* pretulite (ScPO4), +0.75% uniaxial strain along [110]: DFT (PBEsol) ε_s 11